DFT results

TaMo2 in Fd-3m by r2SCAN meta-GGA → formation enthalpy 0.04 eV per atom
CsLiTe in P-6m2 by DFT-LDA (remark: doubtful) → hole effective mass (harmonic mean over directions) 0.868 m_e
Ag3SO4F in P-43m by HSE06 hybrid DFT → average volume per atom 14.3 Å3/atom
PdNi2Al in P4/mmm, at 5 GPa by HSE12 (remark: doubtful: the cell isn't fully relaxed) → mean density of states in a window of roughly ±0.2 eV centred on EF 0.218 states/eV per atom, spin polarization around the Fermi energy -25.98 %, highest spin magnetic moment among all atomic sites 0.553 μB
Cd3Be3Se4Te2 in P3m1 by r2SCAN meta-GGA → formation enthalpy -0.60 eV per atom
IrPt2 in I4/mmm by MS2 → mean density of states in a window of roughly ±0.2 eV centred on EF 1.671 states/eV per atom, avg. Fermi velocity vF 3.806 10⁵ m/s
MgFe2O3 in Immm by DFT-LDA → mean density of states in a window of roughly ±0.4 eV centred on EF 0.417 states/eV per atom, spin polarization around the Fermi energy -95.14 %, highest spin magnetic moment among all atomic sites 3.667 μB
GeSbSe3 in R-3, +1% [1-100] uniaxial strain by r²SCAN+D3(BJ) → lowest optical phonon frequency at Γ (imaginary shown as negative) 32.76 cm⁻¹
HfTaPt4 in Pmmm by r2SCAN meta-GGA → average volume per atom 16.6 Å3/atom
ErCu4Zn in F-43m, lattice fixed to that of ScCu4Zn by HSE06 hybrid DFT → mean density of states in a window of roughly ±0.2 eV centred on EF 0.370 states/eV per atom, spin polarization around the Fermi energy -0.95 %, highest spin magnetic moment among all atomic sites 3.020 μB
Mo3As in Pm-3n, on the lattice of Nb3As by HISS (remark: doubtful; without LO-TO splitting) → top zone-centre optical mode 204 cm⁻¹
KZrAsO5 in C2/c by SevenNet-0 (machine-learned potential) → formation enthalpy -2.25 eV per atom